At the rev-vdW-DF2 level, RhCl(PF3)2 adsorbed on Rh(111) precovered with 12.7 H per nm² (1.57 nm² cell) shows a shortest bond from adsorbate Rh to surface Rh of 2.58 Å, a shortest Cl-Rh distance (adsorbate Cl, surface Rh) of 2.40 Å, an internal Rh-Cl bond length of the adsorbate of 2.48 Å, an internal Rh-P bond length of the adsorbate of 2.19 Å and an internal F-P bond length of the adsorbate of 1.58 Å.
According to HSE06-D3(BJ)//r2SCAN+rVV10, the reaction SiHCl(g) + H* → SiH2Cl* (insertion in a surface bond) at a surface C atom at a step's edge on H-covered 4H-SiC(0001) with bilayer steps (2.62 nm² cell) (remark: not checked against measurements) has an activation barrier relative to the adsorbed state of 1.59 eV, a TS energy vs. separated reactants of 0.78 eV and an activation energy of the reverse reaction of 2.90 eV.
According to HSE06, interstitial H near the interface of Si3N4 on the polar faces of GaN (0.9 Å into the amorphous Si3N4 from interface 2, the N face, (000-1), of GaN against Si3N4, bonded to 1 N at charge +1, bonded to 1 Si at charge -1, Fermi level at the VBM of GaN, against H2 molecules) (remark: one site in one model; not checked against measurements) has a defect formation energy in charge state +1 of -3.35 eV, a defect formation energy in charge state 0 of 1.60 eV and a defect formation energy in charge state -1 of 2.86 eV.
At the HSE06 on r2SCAN+rVV10 geometries level, an α-PbO2-type TiO2 supercell (8 formula units) containing 1 Be_Ti and 2 F_O substitutional defects (most stable configuration found, fully relaxed cell, P1 symmetry) (remark: not checked against measurements; the α-PbO2-type cell is partly reconstructed; the α-PbO2-type cell's phonons weren't tested) shows a calculated VBM–CBM gap of 4.32 eV.
According to a collision-limit estimate on r2SCAN-D4//PBE0-D3(BJ), the gas-phase reaction NH2Cl → NHCl + H (remark: not checked against measurements) has a log10 of an upper bound on the high-pressure rate constant in s⁻¹ at 200 °C of -23.1, a log10 of an upper bound on the high-pressure rate constant in s⁻¹ at 300 °C of -16.2 and a log10 of an upper bound on the high-pressure rate constant in s⁻¹ at 400 °C of -11.2.
According to scalar-relativistic r2SCAN, an isolated pair of neutral Kr and Tl atoms (lowest electronic state found) has a highest occupied molecular orbital (HOMO) energy at r = 2.4 Å of -2.59 eV, a highest occupied molecular orbital (HOMO) energy at r = 2.6 Å of -2.65 eV, a highest occupied molecular orbital (HOMO) energy at r = 2.8 Å of -2.71 eV, a highest occupied molecular orbital (HOMO) energy at r = 3 Å of -2.76 eV, a highest occupied molecular orbital (HOMO) energy at r = 3.25 Å of -2.80 eV and a highest occupied molecular orbital (HOMO) energy at r = 3.5 Å of -2.84 eV.
At the ωB97M-V//ωB97X-D3(BJ) level, the gas-phase dissociative ionization e⁻ + ZrMeF3 → ZrMeF2⁺ + F + 2 e⁻ (remark: not checked against measurements) shows an E_th (thermochemical, 0 K) of 14.11 eV.
At the PBEsol level, antipolar orthorhombic (Pbca) ZrO2 with Gd on 3.12% of the cation sites and Nb on 3.12% of the cation sites (stress-free, one quasi-random Zr30GdNbO64 cell) (remark: not checked against measurements) shows an energy difference from the polar Pca2_1 phase, E − E(Pca2_1) of -11.5 meV per formula unit.
At the transition-state theory on optB88-vdW//r2SCAN+rVV10 level, the reaction Ru(tmm)(CO)3 → Ru(tmm)(CO)2* + CO (Ru(tmm)(CO)3 = tricarbonyl(trimethylenemethane)ruthenium) on a-Al2O3 (7.2 OH/nm²) (cell footprint 1.11 nm², gas pressure set to 10 Pa) (remark: r2SCAN+rVV10 missed its lab check on sticking probabilities; a lower path may exist; one patch of a glass that a learned potential made; the slab has a lower form) shows an Arrhenius activation energy for reaction from the adsorbed state (250 °C) of 1.45 eV, a decadic logarithm of the rate coefficient in s⁻¹ for reaction out of the adsorbed state at 250 °C of -0.8, a log10 of the backward rate constant (s⁻¹) at 250 °C of 8.0 and a log10 γ (γ = reaction probability per collision) at 250 °C of -10.6.
According to HSE06 ΔSCF on r2SCAN geometries, the metal atom (of those within 4 Å) whose 1s level changes most at an O vacancy (charge +2) in amorphous indium-gallium oxide (3:1 In:Ga) (remark: not checked against measurements; a learned potential made the glass; without the cell's charged background, about 0.2 eV higher per unit of positive charge; some sites include a lasting rearrangement of the glass) has an avg. ΔBE(In 3d) (7 sites bonded to 5 O, vs. mean In BE of the defect-free film) of 0.23 eV and an avg. ΔBE(In 3d) (3 sites bonded to 6 O, vs. mean In BE of the defect-free film) of 0.36 eV.
At the B2GP-PLYP-D3(BJ)//ωB97X-D3(BJ) level, the process ReOF2(g) + e⁻ → ReOF(g) + F⁺(g) + 2e⁻ (remark: not checked against measurements) shows an E_th (thermochemical, 0 K) of 22.86 eV.
According to PBEsol + dilute-defect thermodynamics with r2SCAN vibrations, a molybdenum antisite on the silicon site (Mo_Si) in Mo3Si in Pm-3n, cubic (remark: not checked against measurements) has a log₁₀ of the thermal-equilibrium defect concentration per lattice site at 400 °C at exact stoichiometry of -11.9, a log10 of the equilibrium defect concentration per lattice site at 400 °C with 0.2 at.% excess Mo of -2.7 and a log10 of the equilibrium defect concentration per lattice site at 400 °C with 0.2 at.% excess Si of -21.1.